First-principles data

* amorphous In-Ga-Zn oxide (In:Ga:Zn = 3:1:2), O atom (bonded to 1 Ga and 2 Zn at 1.84 to 2.02 Å), defect-free, quenched sample 3: r2SCAN with semicore states (remark: such values missed their lab check; a learned potential made the glass) quadrupole coupling C_Q of ¹⁷O -4.44 MHz
* a-InGaZnO4 (low density, 4.75 g/cc), O atom (bonded to 1 In, 1 Ga and 1 Zn; 3.63 Å from the defect) at interstitial H (charge +1; as a hydroxyl; nearest metals Ga at 2.4 Å, Zn at 2.6 Å, Ga at 3.2 Å, In at 3.2 Å and Ga at 3.4 Å): LAK on r2SCAN geometries (remark: such values missed their lab check; a learned potential made the glass; includes a lasting rearrangement of the glass) quadrupole coupling C_Q of ¹⁷O -2.69 MHz